Relaxed structures from a DFT study of O on Si's site at the single Shockley stacking fault (3,1) on (0001) in SiC (P63mc); 4H polytype

They can include metastable forms, forms that only their symmetry keeps from distorting, and reference structures, such as a clean host or a free molecule. Many lattices were held, and may come from another functional. Learned potentials proposed many of the starting structures, and made any amorphous part.

A periodic cell with the fault and a point defect at one site (144 C, 1 O and 143 Si atoms), relaxed in r2SCAN:
288
Lattice="9.2277 -5.3276 0 0 10.6552 0 -1.538 -0.8879 30.2142" pbc="T T T"
Si 4.614 -2.664 0
Si 7.69 -2.664 0
Si 0 0 0
Si 3.076 0 0
Si 6.152 0 0
Si 1.538 2.664 0
Si 4.614 2.664 0
Si 7.69 2.664 -0.001
Si 0 5.327 0
Si 3.076 5.327 0
Si 6.152 5.327 0
Si 1.538 7.991 0
C 4.614 -2.664 1.893
C 7.69 -2.664 1.893
C 0 0 1.893
C 3.076 0 1.893
C 6.152 0 1.893
C 1.538 2.664 1.893
C 4.614 2.664 1.893
C 7.69 2.664 1.893
C 0 5.328 1.893
C 3.076 5.328 1.893
C 6.152 5.328 1.893
C 1.538 7.992 1.893
Si 7.69 -4.44 2.515
Si 3.076 -1.776 2.515
Si 6.152 -1.776 2.515
Si 1.538 0.888 2.515
Si 4.614 0.888 2.515
Si 7.69 0.888 2.515
Si 0 3.552 2.515
Si 3.076 3.552 2.515
Si 6.152 3.552 2.515
Si 1.538 6.216 2.515
Si 4.614 6.216 2.516
Si 0 8.879 2.515
C 7.689 -4.44 4.403
C 3.076 -1.776 4.403
C 6.151 -1.776 4.403
C 1.538 0.888 4.403
C 4.614 0.888 4.403
C 7.689 0.889 4.403
C -0.001 3.552 4.403
C 3.076 3.552 4.403
C 6.152 3.552 4.403
C 1.538 6.216 4.403
C 4.614 6.216 4.403
C 0 8.879 4.403
Si 6.151 -3.552 5.033
Si 1.538 -0.888 5.032
Si 4.613 -0.888 5.032
Si 7.688 -0.887 5.032
Si -0.001 1.776 5.032
Si 3.076 1.776 5.031
Si 6.152 1.776 5.032
Si 1.537 4.44 5.032
Si 4.614 4.44 5.032
Si 7.69 4.44 5.033
Si 0 7.104 5.033
Si 3.076 7.103 5.033
C 6.151 -3.552 6.927
C 1.538 -0.889 6.926
C 4.613 -0.888 6.926
C 7.687 -0.886 6.924
C -0.001 1.776 6.925
C 3.076 1.776 6.924
C 6.151 1.777 6.926
C 1.537 4.44 6.925
C 4.614 4.44 6.926
C 7.69 4.44 6.927
C 0 7.104 6.927
C 3.076 7.103 6.927
Si 7.689 -4.44 7.55
Si 3.075 -1.776 7.55
Si 6.15 -1.776 7.548
Si 1.537 0.887 7.545
Si 4.614 0.888 7.547
Si 7.689 0.889 7.548
Si -0.004 3.554 7.545
Si 3.076 3.553 7.545
Si 6.152 3.552 7.55
Si 1.537 6.216 7.549
Si 4.614 6.216 7.55
Si 0 8.88 7.55
C 7.689 -4.44 9.438
C 3.076 -1.776 9.438
C 6.149 -1.778 9.435
C 1.538 0.888 9.431
C 4.615 0.887 9.434
C 7.69 0.891 9.435
C -0.006 3.555 9.43
C 3.076 3.552 9.431
C 6.152 3.552 9.438
C 1.538 6.217 9.438
C 4.613 6.215 9.439
C 0 8.88 9.439
Si 1.531 2.668 10.046
Si 4.612 -2.665 10.071
Si 7.687 -2.664 10.066
Si 0 0.002 10.065
Si 3.077 0.001 10.063
Si 6.155 -0.002 10.063
Si 4.614 2.662 10.063
Si 7.69 2.666 10.071
Si -0.002 5.33 10.066
Si 3.075 5.327 10.065
Si 6.151 5.327 10.071
Si 1.538 7.992 10.071
C 1.522 2.673 11.928
C 4.61 -2.668 11.968
C 7.685 -2.665 11.96
C 0.003 0.006 11.963
C 3.076 0.004 11.957
C 6.16 -0.005 11.952
C 4.61 2.662 11.957
C 7.692 2.669 11.968
C -0.002 5.332 11.96
C 3.072 5.322 11.963
C 6.151 5.326 11.966
C 1.539 7.993 11.966
Si 7.69 -4.438 12.587
Si 3.076 -1.772 12.59
Si 6.148 -1.777 12.59
Si 1.544 0.913 12.55
Si 4.614 0.888 12.579
Si 7.689 0.892 12.59
Si 3.057 3.534 12.55
Si 6.148 3.549 12.59
Si -0.011 3.558 12.579
Si 1.537 6.215 12.587
Si 4.608 6.205 12.59
Si 0.006 8.889 12.59
C 4.78 0.792 14.411
C 1.56 1.019 14.437
C 2.973 3.467 14.436
C 7.695 -4.441 14.475
C 3.08 -1.77 14.479
C 6.147 -1.797 14.479
C 7.706 0.903 14.479
C 6.149 3.545 14.479
C -0.03 3.569 14.471
C 1.542 6.212 14.475
C 4.588 6.167 14.479
C 0.029 8.926 14.479
O 2.812 1.928 14.869
Si 6.141 -3.578 15.107
Si 4.611 -0.895 15.119
Si 7.672 -0.878 15.105
Si 1.59 -0.82 15.114
Si -0.017 1.814 15.11
Si 6.156 1.782 15.119
Si 1.497 4.435 15.11
Si 4.581 4.36 15.114
Si 7.692 4.445 15.107
Si 0.017 7.126 15.107
Si 3.073 7.099 15.107
C 6.149 -3.56 16.991
C 1.546 -0.875 16.993
C 4.617 -0.896 17.001
C 7.685 -0.885 16.992
C -0.002 1.783 16.991
C 6.16 1.777 17.001
C 1.531 4.438 16.991
C 4.606 4.426 16.993
C 7.692 4.44 16.992
C 0.005 7.11 16.991
C 3.076 7.101 16.992
C 3.08 1.773 17.21
Si 4.615 -2.669 17.627
Si 7.685 -2.663 17.623
Si 0.003 0.007 17.623
Si 3.085 -0.004 17.633
Si 6.15 0.001 17.629
Si 1.535 2.665 17.629
Si 4.622 2.657 17.632
Si 7.694 2.665 17.627
Si -0.003 5.331 17.623
Si 3.071 5.322 17.623
Si 6.149 5.321 17.62
Si 1.542 7.997 17.62
C 4.615 -2.668 19.518
C 7.687 -2.664 19.516
C 0.002 0.002 19.516
C 3.08 -0.014 19.536
C 6.152 0 19.521
C 1.527 2.67 19.532
C 4.628 2.668 19.536
C 7.694 2.665 19.518
C -0.001 5.33 19.516
C 3.075 5.325 19.516
C 6.152 5.326 19.514
C 1.539 7.992 19.514
Si 6.152 -3.554 20.145
Si 7.69 -0.888 20.147
Si 3.077 1.775 20.138
Si 7.691 4.44 20.145
Si 0.002 7.105 20.146
Si 3.076 7.102 20.145
Si 1.539 -0.89 20.15
Si 4.617 -0.893 20.153
Si -0.002 1.777 20.15
Si 6.157 1.776 20.153
Si 1.535 4.441 20.15
Si 4.616 4.44 20.15
C 6.153 -3.553 22.039
C 1.537 -0.889 22.043
C 4.617 -0.89 22.045
C 7.692 -0.889 22.04
C -0.001 1.774 22.043
C 3.077 1.776 22.038
C 6.155 1.774 22.045
C 1.539 4.442 22.043
C 4.614 4.442 22.043
C 7.69 4.439 22.039
C 0.002 7.103 22.039
C 3.077 7.104 22.039
Si 4.615 -2.665 22.665
Si 7.69 -2.665 22.665
Si 0 -0.001 22.665
Si 3.077 0.001 22.662
Si 6.155 -0.001 22.666
Si 1.54 2.663 22.662
Si 4.614 2.663 22.663
Si 7.692 2.664 22.665
Si 0.001 5.328 22.665
Si 3.076 5.329 22.665
Si 6.153 5.327 22.664
Si 1.539 7.991 22.664
C 4.615 -2.665 24.552
C 7.69 -2.664 24.552
C 0 -0.001 24.552
C 3.077 0 24.551
C 6.153 -0.001 24.553
C 1.539 2.664 24.551
C 4.615 2.663 24.551
C 7.691 2.664 24.552
C 0.001 5.328 24.552
C 3.077 5.328 24.552
C 6.153 5.327 24.552
C 1.539 7.991 24.552
Si 7.69 -4.44 25.182
Si 3.077 -1.776 25.181
Si 6.152 -1.777 25.182
Si 1.539 0.888 25.181
Si 4.614 0.888 25.181
Si 7.691 0.888 25.182
Si 0.001 3.551 25.181
Si 3.077 3.551 25.181
Si 6.153 3.551 25.181
Si 1.539 6.215 25.182
Si 4.615 6.215 25.182
Si 0.001 8.879 25.182
C 7.69 -4.44 27.075
C 3.076 -1.776 27.075
C 6.152 -1.776 27.075
C 1.538 0.888 27.074
C 4.614 0.887 27.075
C 7.69 0.888 27.075
C 0 3.551 27.075
C 3.076 3.551 27.074
C 6.152 3.551 27.075
C 1.538 6.215 27.075
C 4.614 6.215 27.075
C 0.001 8.879 27.075
Si 4.614 -2.664 27.697
Si 7.69 -2.664 27.697
Si 0.001 0 27.697
Si 3.076 0 27.697
Si 6.152 0 27.697
Si 1.538 2.663 27.697
Si 4.614 2.663 27.697
Si 7.69 2.664 27.697
Si 0 5.327 27.697
Si 3.076 5.327 27.697
Si 6.152 5.327 27.697
Si 1.539 7.991 27.697
C 4.614 -2.664 29.585
C 7.69 -2.664 29.584
C 0 0 29.584
C 3.076 0 29.584
C 6.152 0 29.584
C 1.538 2.664 29.584
C 4.614 2.664 29.584
C 7.69 2.664 29.584
C 0 5.327 29.584
C 3.076 5.327 29.584
C 6.152 5.327 29.584
C 1.538 7.991 29.584

A periodic cell with the fault and a point defect at one site (144 C, 1 O and 143 Si atoms), relaxed in r2SCAN:
288
Lattice="9.2277 -5.3276 0 0 10.6552 0 -1.538 -0.8879 30.2142" pbc="T T T"
Si 4.615 -2.664 0.001
Si 7.691 -2.664 0.001
Si 0.002 0 0.001
Si 3.078 0 0.001
Si 6.153 0 0.001
Si 1.54 2.663 0.001
Si 4.616 2.663 0.001
Si 7.692 2.663 0.001
Si 0.002 5.327 0.001
Si 3.078 5.327 0.001
Si 6.154 5.327 0.001
Si 1.54 7.991 0.001
C 4.615 -2.666 1.895
C 7.692 -2.666 1.894
C 0.002 -0.002 1.895
C 3.078 -0.002 1.894
C 6.154 -0.002 1.894
C 1.54 2.662 1.894
C 4.616 2.662 1.895
C 7.692 2.662 1.895
C 0.002 5.326 1.895
C 3.078 5.326 1.895
C 6.154 5.326 1.894
C 1.54 7.99 1.895
Si 7.691 -4.442 2.517
Si 3.078 -1.778 2.518
Si 6.154 -1.778 2.517
Si 1.54 0.886 2.518
Si 4.616 0.886 2.518
Si 7.692 0.886 2.517
Si 0.002 3.55 2.517
Si 3.078 3.55 2.518
Si 6.154 3.55 2.517
Si 1.54 6.214 2.518
Si 4.616 6.214 2.517
Si 0.002 8.878 2.518
C 7.691 -4.443 4.405
C 3.077 -1.779 4.405
C 6.153 -1.779 4.405
C 1.54 0.885 4.405
C 4.616 0.885 4.405
C 7.691 0.885 4.405
C 0.002 3.548 4.405
C 3.077 3.549 4.405
C 6.153 3.549 4.405
C 1.54 6.212 4.405
C 4.615 6.212 4.405
C 0.002 8.876 4.405
Si 6.153 -3.555 5.035
Si 1.539 -0.891 5.035
Si 4.615 -0.891 5.035
Si 7.691 -0.891 5.035
Si 0.001 1.773 5.035
Si 3.077 1.773 5.035
Si 6.153 1.773 5.035
Si 1.539 4.436 5.035
Si 4.615 4.436 5.035
Si 7.691 4.437 5.035
Si 0.001 7.1 5.035
Si 3.077 7.1 5.035
C 6.153 -3.556 6.929
C 1.539 -0.892 6.929
C 4.615 -0.892 6.929
C 7.691 -0.892 6.929
C 0.001 1.772 6.929
C 3.077 1.772 6.929
C 6.153 1.772 6.929
C 1.539 4.436 6.929
C 4.615 4.436 6.929
C 7.691 4.436 6.929
C 0.001 7.099 6.929
C 3.077 7.099 6.929
Si 7.691 -4.444 7.552
Si 3.077 -1.78 7.552
Si 6.153 -1.78 7.552
Si 1.539 0.884 7.551
Si 4.615 0.884 7.552
Si 7.691 0.884 7.552
Si 0.001 3.548 7.552
Si 3.077 3.548 7.552
Si 6.153 3.548 7.552
Si 1.539 6.211 7.552
Si 4.615 6.211 7.552
Si 0.001 8.875 7.552
C 7.69 -4.444 9.439
C 3.077 -1.78 9.439
C 6.152 -1.78 9.439
C 1.539 0.884 9.439
C 4.615 0.884 9.439
C 7.69 0.883 9.44
C 0 3.548 9.439
C 3.076 3.548 9.439
C 6.152 3.547 9.439
C 1.538 6.211 9.44
C 4.614 6.211 9.439
C 0 8.875 9.439
Si 4.615 -2.668 10.069
Si 7.69 -2.668 10.069
Si 0 -0.004 10.068
Si 3.077 -0.004 10.068
Si 6.152 -0.004 10.07
Si 1.538 2.66 10.069
Si 4.613 2.659 10.068
Si 7.69 2.659 10.069
Si 0 5.323 10.071
Si 3.076 5.324 10.071
Si 6.152 5.323 10.069
Si 1.539 7.987 10.069
C 4.615 -2.668 11.963
C 7.69 -2.668 11.963
C 0 -0.004 11.961
C 3.077 -0.004 11.961
C 6.152 -0.004 11.965
C 1.538 2.661 11.962
C 4.612 2.659 11.961
C 7.689 2.658 11.963
C 0 5.322 11.967
C 3.076 5.324 11.965
C 6.151 5.324 11.963
C 1.538 7.987 11.963
Si 7.689 -4.444 12.583
Si 3.077 -1.781 12.583
Si 6.152 -1.78 12.588
Si 1.539 0.885 12.58
Si 4.614 0.884 12.588
Si 7.69 0.883 12.59
Si 0 3.546 12.588
Si 3.076 3.548 12.588
Si 6.149 3.546 12.583
Si 1.538 6.211 12.59
Si 4.614 6.212 12.589
Si -0.001 8.874 12.584
C 7.688 -4.443 14.471
C 3.077 -1.779 14.47
C 6.152 -1.779 14.477
C 1.541 0.887 14.466
C 4.614 0.885 14.477
C 7.691 0.883 14.479
C 0 3.543 14.482
C 3.075 3.549 14.476
C 6.147 3.545 14.467
C 1.537 6.211 14.479
C 4.613 6.214 14.478
C -0.001 8.877 14.471
Si 6.151 -3.554 15.103
Si 1.531 -0.883 15.085
Si 4.613 -0.89 15.103
Si 7.691 -0.895 15.104
Si 0.002 1.759 15.085
Si 3.078 1.775 15.102
Si 6.154 1.774 15.104
Si 1.538 4.434 15.104
Si 4.614 4.438 15.103
Si 7.692 4.439 15.089
Si 0 7.102 15.104
Si 3.073 7.104 15.104
C 1.635 -0.909 16.94
C 7.566 4.386 16.935
C 6.147 -3.551 16.992
C 4.62 -0.887 16.992
C 7.701 -0.909 16.992
C 0.016 1.72 16.991
C 3.085 1.781 16.991
C 6.159 1.773 16.993
C 1.53 4.427 16.992
C 4.603 4.443 16.992
C -0.001 7.1 16.992
C 3.065 7.113 16.992
O 0.036 0.282 17.471
Si 4.609 -2.66 17.624
Si 7.685 -2.689 17.635
Si 3.086 0.019 17.632
Si 6.161 -0.006 17.624
Si 1.553 2.651 17.635
Si 4.621 2.669 17.624
Si 7.708 2.672 17.632
Si 0.001 5.323 17.625
Si 3.066 5.329 17.624
Si 6.144 5.34 17.63
Si 1.511 8.01 17.634
C 4.615 -2.661 19.517
C 7.689 -2.663 19.519
C 3.085 0.005 19.517
C 6.155 0.001 19.516
C 1.542 2.667 19.519
C 4.615 2.667 19.517
C 7.69 2.664 19.517
C 0.001 5.33 19.517
C 3.074 5.331 19.515
C 6.144 5.332 19.516
C 1.537 7.995 19.517
C 0.002 0.015 19.678
Si 6.152 -3.551 20.15
Si 1.547 -0.884 20.132
Si 4.618 -0.886 20.147
Si 7.691 -0.885 20.146
Si 6.153 1.778 20.145
Si 1.539 4.444 20.147
Si 4.612 4.442 20.146
Si 7.683 4.442 20.127
Si 0 7.108 20.149
Si 3.076 7.107 20.145
Si 0.002 1.792 20.154
Si 3.079 1.778 20.151
C 6.153 -3.549 22.041
C 1.546 -0.887 22.042
C 4.617 -0.885 22.039
C 7.691 -0.884 22.039
C 3.077 1.779 22.042
C 6.152 1.778 22.038
C 1.54 4.444 22.04
C 4.613 4.442 22.039
C 7.685 4.44 22.039
C 0.001 7.107 22.041
C 3.078 7.106 22.038
C 0.002 1.791 22.052
Si 4.615 -2.661 22.664
Si 7.69 -2.658 22.668
Si 0.001 0.003 22.652
Si 3.079 0.002 22.664
Si 6.153 0.003 22.664
Si 1.541 2.67 22.669
Si 4.615 2.667 22.664
Si 7.689 2.667 22.662
Si 0.001 5.331 22.664
Si 3.077 5.331 22.663
Si 6.152 5.33 22.663
Si 1.541 7.994 22.663
C 0.002 0.002 24.546
C 4.615 -2.661 24.551
C 7.69 -2.66 24.554
C 3.078 0.002 24.552
C 6.153 0.003 24.551
C 1.541 2.667 24.554
C 4.616 2.666 24.551
C 7.691 2.666 24.55
C 0.002 5.33 24.551
C 3.077 5.33 24.551
C 6.153 5.33 24.551
C 1.54 7.993 24.551
Si 7.692 -4.438 25.18
Si 3.077 -1.774 25.181
Si 6.152 -1.773 25.183
Si 1.539 0.889 25.18
Si 4.616 0.891 25.182
Si 7.691 0.89 25.181
Si 0.002 3.554 25.182
Si 3.078 3.554 25.183
Si 6.154 3.554 25.181
Si 1.539 6.218 25.181
Si 4.615 6.218 25.181
Si 0.002 8.883 25.179
C 7.692 -4.439 27.074
C 3.077 -1.775 27.075
C 6.153 -1.774 27.076
C 1.539 0.889 27.074
C 4.616 0.889 27.075
C 7.691 0.889 27.075
C 0.002 3.553 27.075
C 3.078 3.553 27.076
C 6.154 3.553 27.075
C 1.54 6.217 27.075
C 4.616 6.217 27.075
C 0.002 8.88 27.074
Si 4.615 -2.663 27.698
Si 7.691 -2.663 27.698
Si 0.002 0.001 27.697
Si 3.077 0.001 27.697
Si 6.153 0.001 27.698
Si 1.54 2.665 27.698
Si 4.616 2.665 27.698
Si 7.692 2.665 27.697
Si 0.002 5.329 27.698
Si 3.078 5.329 27.698
Si 6.154 5.329 27.697
Si 1.539 7.993 27.697
C 4.615 -2.664 29.585
C 7.691 -2.664 29.585
C 0.002 0 29.585
C 3.078 0 29.585
C 6.153 0 29.585
C 1.54 2.663 29.585
C 4.616 2.664 29.585
C 7.692 2.664 29.585
C 0.002 5.327 29.585
C 3.078 5.327 29.585
C 6.154 5.327 29.585
C 1.539 7.991 29.585

A periodic cell with the fault and a point defect at one site (144 C, 1 O and 143 Si atoms), relaxed in r2SCAN:
288
Lattice="9.2277 -5.3276 0 0 10.6552 0 -1.538 -0.8879 30.2142" pbc="T T T"
Si 4.615 -2.665 0.004
Si 7.691 -2.665 0.004
Si 0.001 -0.001 0.003
Si 3.077 -0.001 0.003
Si 6.153 -0.001 0.004
Si 1.539 2.663 0.003
Si 4.615 2.663 0.004
Si 7.691 2.663 0.004
Si 0.001 5.327 0.004
Si 3.077 5.327 0.004
Si 6.153 5.327 0.004
Si 1.539 7.991 0.004
C 4.615 -2.665 1.897
C 7.691 -2.665 1.897
C 0.001 -0.001 1.897
C 3.077 -0.001 1.897
C 6.153 -0.001 1.897
C 1.539 2.663 1.897
C 4.615 2.663 1.897
C 7.691 2.663 1.897
C 0.001 5.326 1.897
C 3.077 5.326 1.897
C 6.153 5.327 1.897
C 1.539 7.99 1.897
Si 7.691 -4.441 2.52
Si 3.077 -1.777 2.52
Si 6.153 -1.777 2.52
Si 1.539 0.887 2.52
Si 4.615 0.887 2.52
Si 7.691 0.887 2.52
Si 0.001 3.551 2.52
Si 3.077 3.551 2.52
Si 6.153 3.551 2.52
Si 1.539 6.214 2.52
Si 4.615 6.214 2.52
Si 0.001 8.878 2.52
C 7.691 -4.441 4.407
C 3.077 -1.777 4.407
C 6.153 -1.777 4.407
C 1.539 0.887 4.407
C 4.615 0.887 4.407
C 7.691 0.887 4.407
C 0.001 3.55 4.407
C 3.077 3.55 4.407
C 6.153 3.55 4.407
C 1.539 6.214 4.407
C 4.615 6.214 4.407
C 0.001 8.878 4.407
Si 6.153 -3.553 5.037
Si 1.539 -0.889 5.037
Si 4.615 -0.889 5.037
Si 7.691 -0.889 5.037
Si 0.001 1.775 5.037
Si 3.077 1.775 5.037
Si 6.153 1.774 5.037
Si 1.539 4.438 5.037
Si 4.615 4.438 5.037
Si 7.691 4.438 5.037
Si 0.001 7.102 5.037
Si 3.077 7.102 5.037
C 6.153 -3.553 6.93
C 1.539 -0.889 6.931
C 4.615 -0.889 6.93
C 7.691 -0.889 6.93
C 0.001 1.775 6.93
C 3.077 1.775 6.931
C 6.153 1.774 6.931
C 1.54 4.438 6.93
C 4.615 4.438 6.93
C 7.691 4.438 6.93
C 0.001 7.102 6.931
C 3.076 7.102 6.93
Si 7.691 -4.441 7.552
Si 3.077 -1.777 7.553
Si 6.153 -1.777 7.552
Si 1.539 0.887 7.553
Si 4.615 0.887 7.554
Si 7.691 0.886 7.554
Si 6.153 3.55 7.553
Si 0.002 3.551 7.553
Si 3.077 3.55 7.554
Si 1.539 6.214 7.554
Si 4.614 6.214 7.552
Si 0.001 8.878 7.553
C 7.691 -4.441 9.439
C 3.077 -1.777 9.441
C 6.153 -1.776 9.439
C 1.54 0.887 9.44
C 4.615 0.887 9.441
C 7.691 0.887 9.442
C 6.153 3.549 9.44
C 0.002 3.551 9.44
C 3.077 3.55 9.442
C 1.539 6.214 9.441
C 4.614 6.214 9.439
C 0.002 8.877 9.44
Si 4.616 -2.666 10.068
Si 7.691 -2.663 10.066
Si 0.002 -0.002 10.068
Si 3.078 -0.001 10.071
Si 6.153 -0.001 10.072
Si 1.54 2.662 10.071
Si 4.615 2.663 10.072
Si 7.691 2.662 10.071
Si 0.001 5.326 10.072
Si 3.076 5.326 10.072
Si 6.151 5.325 10.066
Si 1.54 7.989 10.071
C 4.619 -2.667 11.96
C 7.691 -2.662 11.957
C 0.001 -0.001 11.96
C 3.079 -0.002 11.966
C 6.153 0 11.966
C 1.54 2.661 11.965
C 4.616 2.663 11.967
C 7.692 2.662 11.965
C 0.001 5.325 11.967
C 3.076 5.325 11.966
C 6.15 5.325 11.957
C 1.541 7.988 11.966
Si 7.686 -4.438 12.567
Si 3.082 -1.78 12.584
Si 6.154 -1.776 12.586
Si 1.54 0.884 12.586
Si 4.617 0.888 12.593
Si 7.692 0.887 12.591
Si 0.001 3.548 12.586
Si 3.077 3.55 12.591
Si 6.155 3.552 12.586
Si 1.539 6.212 12.593
Si 4.614 6.213 12.586
Si 0.003 8.878 12.586
C 7.678 -4.433 14.445
C 3.088 -1.783 14.467
C 6.154 -1.774 14.474
C 1.537 0.883 14.475
C 4.618 0.891 14.483
C 7.693 0.887 14.48
C -0.001 3.543 14.479
C 3.078 3.549 14.481
C 6.158 3.556 14.479
C 1.537 6.209 14.483
C 4.613 6.212 14.474
C 0.003 8.882 14.475
Si 6.144 -3.548 15.097
Si 1.544 -0.892 15.1
Si 4.617 -0.886 15.106
Si 7.691 -0.891 15.104
Si -0.015 1.756 15.07
Si 3.075 1.772 15.107
Si 6.161 1.784 15.107
Si 1.535 4.428 15.107
Si 4.616 4.439 15.104
Si 7.699 4.462 15.07
Si 0.002 7.105 15.107
Si 3.076 7.099 15.106
C 1.707 -0.986 16.933
C 6.124 -3.536 16.988
C 4.635 -0.875 16.995
C 7.696 -0.893 16.992
C -0.101 1.69 16.958
C 3.075 1.768 16.995
C 6.183 1.821 16.996
C 1.514 4.39 16.996
C 4.621 4.436 16.992
C 7.712 4.569 16.958
C 0.006 7.107 16.995
C 3.075 7.078 16.995
O -0.262 0.15 17.393
Si 4.6 -2.656 17.626
Si 7.65 -2.669 17.633
Si 3.084 0.002 17.636
Si 6.172 0.02 17.627
Si 1.508 2.583 17.636
Si 4.617 2.668 17.628
Si 7.744 2.729 17.636
Si -0.002 5.322 17.628
Si 3.068 5.3 17.627
Si 6.136 5.364 17.633
Si 1.54 7.983 17.636
C 4.613 -2.664 19.519
C 7.684 -2.663 19.519
C 3.087 -0.002 19.522
C 6.158 0.005 19.517
C 1.532 2.652 19.52
C 4.613 2.663 19.519
C 7.697 2.674 19.52
C 0 5.328 19.519
C 3.074 5.319 19.517
C 6.148 5.332 19.519
C 1.545 7.982 19.521
C 0.003 -0.002 19.727
Si 1.548 -0.894 20.133
Si 4.619 -0.887 20.149
Si 7.691 -0.886 20.15
Si 6.156 1.78 20.145
Si 1.536 4.434 20.145
Si 4.613 4.437 20.15
Si 3.078 7.098 20.149
Si 6.15 -3.551 20.155
Si -0.005 1.78 20.158
Si 3.075 1.77 20.152
Si 7.684 4.441 20.158
Si 0.005 7.106 20.152
C 6.152 -3.552 22.046
C 1.55 -0.895 22.049
C 4.619 -0.889 22.042
C 7.69 -0.887 22.042
C 3.076 1.775 22.044
C 6.153 1.775 22.039
C 1.539 4.438 22.039
C 4.613 4.439 22.042
C 0.001 7.104 22.044
C 3.079 7.099 22.042
C -0.002 1.788 22.059
C 7.678 4.435 22.059
Si 4.615 -2.664 22.668
Si 7.688 -2.661 22.673
Si 0.002 -0.002 22.656
Si 3.08 -0.003 22.667
Si 6.153 0 22.666
Si 1.539 2.666 22.671
Si 4.615 2.663 22.666
Si 7.688 2.662 22.671
Si 0.001 5.327 22.666
Si 3.076 5.326 22.666
Si 6.148 5.327 22.673
Si 1.542 7.989 22.667
C 4.614 -2.664 24.555
C 7.689 -2.663 24.558
C 0.002 -0.001 24.551
C 3.078 0 24.555
C 6.153 0 24.554
C 1.54 2.664 24.557
C 4.616 2.663 24.554
C 7.691 2.662 24.557
C 0.001 5.326 24.554
C 3.077 5.326 24.554
C 6.151 5.328 24.558
C 1.539 7.989 24.555
Si 7.692 -4.441 25.184
Si 3.076 -1.776 25.185
Si 6.151 -1.776 25.186
Si 1.538 0.886 25.183
Si 4.615 0.888 25.185
Si 7.691 0.886 25.185
Si 0.001 3.551 25.185
Si 3.078 3.551 25.185
Si 6.153 3.551 25.185
Si 1.539 6.214 25.185
Si 4.613 6.216 25.186
Si 0.002 8.88 25.183
C 7.691 -4.44 27.078
C 3.077 -1.776 27.078
C 6.152 -1.776 27.079
C 1.539 0.887 27.077
C 4.615 0.887 27.078
C 7.691 0.887 27.079
C 0.001 3.551 27.078
C 3.078 3.551 27.079
C 6.153 3.551 27.079
C 1.539 6.214 27.078
C 4.614 6.215 27.079
C 0.001 8.878 27.077
Si 4.614 -2.664 27.701
Si 7.691 -2.665 27.701
Si 0.001 -0.001 27.7
Si 3.077 0 27.7
Si 6.153 -0.001 27.702
Si 1.539 2.663 27.7
Si 4.615 2.663 27.701
Si 7.691 2.663 27.7
Si 0.001 5.327 27.701
Si 3.077 5.327 27.701
Si 6.153 5.327 27.7
Si 1.539 7.991 27.701
C 4.615 -2.665 29.589
C 7.691 -2.665 29.588
C 0.001 -0.001 29.588
C 3.077 -0.001 29.588
C 6.153 -0.001 29.589
C 1.539 2.663 29.588
C 4.615 2.663 29.588
C 7.691 2.663 29.588
C 0.001 5.327 29.588
C 3.077 5.327 29.589
C 6.153 5.327 29.588
C 1.539 7.991 29.588
